Calculated properties

We ran optB86b-vdW on r2SCAN geometries on osmium impurity atoms dissolved in hexagonal NbSi$_2$ in P6$_2$22 (rich limits from the elemental reference phases or the onset of spontaneous vacancy formation, neglecting secondary compound phases) (remark: not checked against measurements) and found that its equilibrium activation energy of diffusion as an interstitial, from its most stable site (Nb-rich) is 3.53 eV and its equilibrium activation energy of diffusion as an interstitial, from its most stable site (Si-rich) is 5.13 eV.

We ran a mean-field microkinetic model on rev-vdW-DF2 (worse than guessing on published processes) on a three-step thermal ALD process for MoSi$_2$ with a MoF$_5$ dose, a SiHCl$_3$ dose and a H$_2$ dose, in that order, on Mo/Si-terminated tetragonal MoSi$_2$(110) (doses: 10 Pa for 2 s then 100 Pa for 10 s then 100 Pa for 10 s, with 5 s purges) (remark: this model missed its lab check; growth from the precursor alone may be false; some by-products' volatility is assumed; by-products leave only because the model's crowding weakens their binding; self-limited growth; the amount may depend on the film's assumed reach) and found that its net Mo growth per cycle (200 °C) is 3.8 atoms/nm², its net Si growth per cycle (200 °C) is 7.6 atoms/nm², its net Mo growth per cycle (300 °C) is 4.9 atoms/nm², its net Si growth per cycle (300 °C) is 9.8 atoms/nm², its net Mo growth per cycle (400 °C) is 11 atoms/nm² and its net Si growth per cycle (400 °C) is 22 atoms/nm².

When the etch step (*O)2SiF2 + SF4(g) → (*O)SiF3 + *OSF3 (SF4 breaking the Si-O back bond; once the site has reacted with 1 HF) on amorphous SiO$_2$ surface with a coverage of 4.1 OH/nm² (Si center, neighbors before reaction F (1.57 Å), F (1.58 Å), O (1.59 Å) and O (1.61 Å), scission of the 1.61 Å bond, 1.45 nm² cell) is calculated with transition-state theory on HSE06-D3(BJ)//r2SCAN+rVV10 (remark: r2SCAN+rVV10 missed its lab check on barriers; a higher saddle may lie on the way; a lower path may exist; one patch of a glass that a learned potential made; one site of one small amorphous model; the surface is metastable, as it has a lower form), the log10 of the rate of crossing the barrier in s⁻¹ (from the gas at 1 Torr, per free site, 25 °C) is -4.8, the log10 of the rate of crossing the barrier in s⁻¹ (from the gas at 1 Torr, per free site, 250 °C) is -2.6, the log10 of the rate of crossing the barrier in s⁻¹ (from the gas at 1 Torr, per free site, 600 °C) is -1.2, the log10 of the rate constant of crossing the barrier in s⁻¹ (from the adsorbed state, 25 °C) is -2.7, the log10 of the rate constant of crossing the barrier in s⁻¹ (from the adsorbed state, 250 °C) is 3.2 and the log10 of the rate constant of crossing the barrier in s⁻¹ (from the adsorbed state, 600 °C) is 6.4.

We ran rev-vdW-DF2 on the band of the Hf-Cl stretch of Cl bonded to Hf (one mode per cell) at the reacting site after the step N-H* + HfCl4 → N-HfCl3* + HCl on (10$\bar{1}$0) face of GaN whose topmost Ga atoms each carry one NH$_2$ and whose topmost N atoms each carry one H (simulation cell of 1.0 nm²) (remark: the product may have lower forms) and found that its harmonic wavenumber is 360 cm-1.

When a surface Si atom (bonded to F and 2 Si, and to F of the adsorbate; 1.5 Å below the adsorbate-free surface's top heavy atom) beside reacted ClF3 (split into Cl (on Si) and 3 × F (on Si)) on F–Si(100)(2×1) with one Si–F bond per dimer atom (coverage 0.85 × 10¹⁴ cm⁻²) is calculated with HSE06 ΔSCF on r2SCAN+rVV10 geometries (remark: other products may be lower), the core-level Si 2p3/2 binding energy (from the vacuum level of the adsorbate-free surface, calibrated to one measured line) is 107.87 eV and the core-level Si 2p3/2 binding-energy shift (relative to the substrate's own line) is 2.14 eV.

When a Bi substitutional on Si in β-Si$_3$N$_4$ (q = -1, Bi displaced from the lattice site on relaxation, similar to a vacancy–interstitial complex) is calculated with r2SCAN, the distance from Bi to N (the nearest N among the neighbors of Bi and of its starting site) is 2.16 Å, the stretching force constant between Bi and N (the nearest N among the neighbors of Bi and of its starting site) is 11.2 eV/Å², the distance from Bi to N (the 2nd to 3rd nearest N among the neighbors of Bi and of its starting site) is 2.19 Å, the stretching force constant between Bi and N (the 2nd to 3rd nearest N among the neighbors of Bi and of its starting site) is 9.5 eV/Å², the distance from Bi to N (the 4th nearest N among the neighbors of Bi and of its starting site) is 3.63 Å and the stretching force constant between Bi and N (the 4th nearest N among the neighbors of Bi and of its starting site) is -0.9 eV/Å².

When the recoil ejection of RuCl from the surface of initially adsorbate-free Ru(0001) slab with Cl added at an areal density of 5.3 nm⁻² (kick along the outward normal to the group fragment of 1 Ru and 1 Cl as a whole with ligands that it shared with its neighbours, which has 9 Ru-Ru and 2 Cl-Ru bonds to the surface and whose Ru lies 1.96 Å below the highest atom, 0.76 nm² cell at 0 K, one trajectory after a recoil of 9.321 eV) is calculated with r2SCAN molecular dynamics, the kinetic energy of the fragment of 1 Ru and 1 Cl along the normal (at 15.41 fs) is 7.98 eV, the kinetic energy of the fragment of 1 Ru and 1 Cl along the normal (at 31.72 fs) is 6.51 eV, the kinetic energy of the fragment of 1 Ru and 1 Cl along the normal (at 49.36 fs) is 5.18 eV, the kinetic energy of the fragment of 1 Ru and 1 Cl along the normal (at 69.58 fs) is 3.88 eV, the kinetic energy of the fragment of 1 Ru and 1 Cl along the normal (at 91.24 fs) is 2.80 eV and the kinetic energy of the fragment of 1 Ru and 1 Cl along the normal (at 118.25 fs) is 1.84 eV.

We ran HSE06 on r2SCAN geometries on a Zn atom (bonded to 4 O; 3.09 Å from the defect) at interstitial H (charge +1; as a hydroxyl; nearest metals Ga at 2.4 Å, Zn at 2.4 Å, Zn at 2.5 Å, Ga at 2.6 Å and Zn at 2.7 Å) in amorphous oxide of Ga and Zn in the atomic ratio 1:5 (remark: such values missed their lab check; a learned potential made the glass) and found that its quadrupole coupling C_Q of ⁶⁷Zn is -30.2 MHz.

When the gas-phase oxidative addition NbHCp2 + HCl → NbH2Cp2Cl is calculated with PW6B95-D3(BJ)//ωB97X-D3(BJ) (remark: the same calculation in ωB97M-V missed its lab check on transition metals' reaction enthalpies; the path may end in a higher isomer of the product), the reaction enthalpy at 298 K is -161.5 kJ/mol.

We ran DD-RSH-CAM on an Er substitutional on Al in rhombohedral LaAlO$_3$ (remark: a charge may not be stable; a further charge may be stable) and found that its highest stable charge is 1 e.

When Co at the Σ3(111)[1$\bar{1}$0] symmetric tilt CTB of fcc Ir (taking the place of iridium atoms, 1.3 solute atoms per square nanometre) is calculated with r2SCAN + Landauer transport (remark: this method missed its lab check on pure metals' clean boundaries; the functionals differ widely on the added resistance; what a magnetic solute adds depends strongly on the functional; may not be converged), the specific resistance added to the clean boundary's is 0.0637 fΩ m², the specific resistance is 0.162 fΩ m², the mean electron reflection probability is 23.4 % and the Landauer conductance per area is 1.449 ×10¹⁵ S/m².

We ran binary-encounter-Bethe (BEB) theory on G0W0 levels//ωB97X-D3(BJ) on gaseous WCl5(NH2) (name: amidopentachlorotungsten) (remark: not checked against measurements) and found that its electron-impact ionization rate coefficient (Maxwellian electrons, kT = 2 eV) is 5.3e-16 m³/s, its electron-impact ionization rate coefficient (Maxwellian electrons, kT = 3 eV) is 5e-15 m³/s, its electron-impact ionization rate coefficient (Maxwellian electrons, kT = 5 eV) is 3.4e-14 m³/s and its electron-impact ionization rate coefficient (Maxwellian electrons, kT = 10 eV) is 1.8e-13 m³/s.

When an O vacancy with added H and F near the interface of SiO2 on Si0.75Ge0.25(001) strained to Si (d$_{int}$ = 0.3 Å (in Si$_{0.75}$Ge$_{0.25}$, from interface #1)) is calculated with r2SCAN (remark: one site in one model; not checked against measurements), the binding energy (positive if bound) relative to a free H atom and a free F atom (charge 0 before and after) is 7.67 eV, the binding energy (positive if bound) relative to a free H atom and a free F atom (Fermi level at the VBM of Si0.75Ge0.25) is 7.67 eV, the binding energy (positive if bound) relative to a free H atom and a free F atom (Fermi level at mid-gap of Si0.75Ge0.25) is 7.67 eV and the binding energy (positive if bound) relative to a free H atom and a free F atom (Fermi level at the CBM of Si0.75Ge0.25) is 7.67 eV.

When a regular Hf atom (as a self-trapping site) near the interface of amorphous HfO2 on amorphous In3GaZn2O8 (z = 4.0 Å into a-HfO$_2$ (z = 0 at interface 2), bonding neighbors: 5 O) is calculated with r2SCAN (remark: one site in one model; shallow levels aren't counted), the stable charge across the gap of amorphous In3GaZn2O8 is 0.00 e.

We ran PBE0-D3(BJ)/SMD//B3LYP-D4 with 12 explicit outer waters on the aqueous equilibrium [Ce(H2O)9]⁴⁺ + Br⁻ ⇌ [CeBr(H2O)8]³⁺ + H2O (remark: the same calculation in ωB97M-V/SMD missed its lab check; the method's mean absolute error on like measurements is 3.3 log units) and found that its log10 of the binding constant at 25 °C is -2.7.

When a Zn atom (bonded to 4 O; 3.45 Å from the defect) at an O vacancy holding one H (charge +1; as H on metal; the missing O was bonded to 3 In and 2 Zn; nearest metals Zn at 1.9 Å, In at 2.1 Å, In at 2.5 Å, In at 2.7 Å and Zn at 2.7 Å) in amorphous oxide of In and Zn in the atomic ratio 1:2 is calculated with r2SCAN (remark: such values missed their lab check; a learned potential made the glass), the quadrupole coupling C_Q of ⁶⁷Zn is 22.8 MHz and the field-gradient asymmetry η is 0.42.